First-principles data

Crystal & Symmetry & System & Theory & Remark & Result & observed \\
\hline
SnGe₅Si₂ & P3m1 & Sb_Sn, 1 in 4 & PBEsol & - & substitution energy 0.42 eV & - \\
SnGeSe2 & R3m & - & HSE06@PBE & doubtful: the step to a band edge, which was taken from another method's bands, may not hold here & calculated minimum direct band gap 0.298 eV & - \\
Pb2ZrTiO6 & P4mm & neutral Pb vacancy (site 2 of 2), 30-atom cell & PBE & - & mean outward displacement of first-shell atoms from the defect site 0.064 angstrom; maximum host-atom displacement Δr_max 0.641 angstrom & - \\
NbSiC₂ & P6₃mc & - & MACE-MPA-0 (machine-learned potential) & - & minimum optical phonon frequency ω_min at the Γ point (imaginary modes negative) 70.97 1/cm & - \\
SnGeSb2SeTe4 & Cm & - & r2SCAN & - & atomic volume 32.4 A^3/atom & - \\
TiH2 & - & (101) film, about 8 Å thick & PBEsol & - & N(E) within ~0.2 eV of EF 0.524 states/eV per atom & - \\
LaNiZnSi & Cmmm & - & r2SCAN & doubtful: it includes the strain energy of another functional's geometry & E_form -0.60 eV/atom & - \\
BaCdPF & P4/nmm & (100) surface, 13.1 Å film & r2SCAN & - & E_vac − E_VBM 3.70 eV & - \\
Sb₃GaSe₄Te₂ & Cm & - & PBE+D3(BJ) & - & unit-cell parameter a 19.06 angstrom; cell length b 4.031 angstrom; lattice constant c 6.975 angstrom; theoretical density 6.276 g/cm³; mean NN distance 2.791 angstrom; β (conventional cell) 96.63 ° & - \\
W₄Cr & R3̄m & - & PET-OMat-S (machine-learned potential) & - & minimum optical phonon frequency ω_min at the Γ point (imaginary modes negative) 157.3 1/cm & - \\
dicesium trisulfide & Cmc2₁ & As_S (7-fold site), 16.7% As & PBEsol & - & calculated maximum bandgap in the neighbourhood of the Fermi energy 0.523 eV; calculated electronic gap between occupied and empty levels 0.407 eV & - \\
Na₂TaNbO₆ & Fm3̄m & - & PBEsol & - & E_form -2.63 eV/atom & - \\
Ga₂SeS & P3̄m1 & atomically thin sheet, 2 layers & vdW-DF2 & - & E_vac − E_VBM 5.84 eV & - \\
Fe₃CoB₄ & Amm2 & neutral Cᵢ, 24-atom cell, from the pure elements & PET-OMat-S (machine-learned potential) & - & E_form 3.28 eV & - \\
rock-salt silver monochloride & Fm3̄m & (110) face, 15.4 Å film & HSE06@PBE & - & E_vac − E_VBM 6.64 eV & AgCl (Fm-3m): ionisation energy = 6 eV (photoemission threshold) \\
W₅Mo₂C₇ & Cm & neutral Vac_W (site 4 of 5), 42-atom cell & r2SCAN & - & N(E) within ~0.4 eV of EF 0.204 states/eV per atom & - \\